CNTaW (space group R3m), +3% [0001] uniaxial strain by DFT (PBEsol) -> a 3.093 Å, c-axis lattice parameter 15.67 Å, mass density 15.00 g/cm3, mean nearest-neighbour distance 2.135 Å, min. C–1NN distance 2.075 Å, longest C bond length in the first coordination shell 2.178 Å
Ga$_2$GeMn (space group P4$_2$/mnm) by DFT (PBE) -> a 6.166 Å, c-axis lattice parameter 6.971 Å
CuInIr$_4$O$_8$ (space group F-43m) by DFT (PBE) -> a 8.878 Å, mass density 10.21 g/cm3, mean nearest-neighbour distance 2.094 Å
CdCrB3O7 (space group Cmme) by PBE+U -> a 7.968 Å, unit-cell parameter b 11.97 Å, c-axis lattice parameter 4.542 Å